{"compound": "Hf₃WN₆", "space_group": "I2₁2₁2₁", "method": "r2SCAN", "net magnetic moment μ [Bohr magnetons per atom]": 0.00}
{"compound": "ordered Sc₀.₇₅Ga₀.₂₅N", "space_group": "P3m1", "method": "r2SCAN", "remark": "the magnetic order is undecided", "net magnetic moment μ [Bohr magnetons per atom]": 0.01}